Crystal & Space group & Case & Method & Remark & Result \\
\hline
molybdenum disulphide & P6$_3$/mmc & polytype 2H & r²SCAN+rVV10 & on a k-mesh that may miss the band edges & theoretical band gap 1.02 eV \\
Ge & Fd-3m & ordered alloy with Mg on 1 of 16 Ge sites, neutral Ge15Mg cell of symmetry F-43m, in shear on (111) along [11-2], other stresses relaxed & r²SCAN & on a k-mesh that may miss the band edges & theoretical band gap (from the highest filled to the lowest empty level, so zero if the guest adds carriers, at 0% shear strain) 0.00 eV; theoretical band gap (from the highest filled to the lowest empty level, so zero if the guest adds carriers, at 1.4% shear strain) 0.00 eV; theoretical band gap (from the highest filled to the lowest empty level, so zero if the guest adds carriers, at 3.5% shear strain) 0.00 eV; theoretical band gap (from the highest filled to the lowest empty level, so zero if the guest adds carriers, at 7% shear strain) 0.00 eV; theoretical band gap (from the highest filled to the lowest empty level, so zero if the guest adds carriers, at 10.5% shear strain) 0.00 eV; theoretical band gap (from the highest filled to the lowest empty level, so zero if the guest adds carriers, at 14% shear strain) 0.00 eV \\
free-standing monolayer WSi2N4 & - & - & dielectric-dependent range-separated hybrid r²SCAN & - & theoretical band gap 3.26 eV \\
aluminum oxide & R$\bar{3}$c & corundum lattice, sheared along [1$\bar{1}$00] on the (11$\bar{2}$0) plane, remaining stresses kept at zero & r²SCAN & on a k-mesh that may miss the band edges & theoretical band gap (at 0% shear strain) 7.19 eV; theoretical band gap (at 1.4% shear strain) 7.18 eV; theoretical band gap (at 3.5% shear strain) 7.10 eV; theoretical band gap (at 7% shear strain) 6.91 eV; theoretical band gap (at 10.5% shear strain) 6.69 eV; theoretical band gap (at 14% shear strain) 6.45 eV \\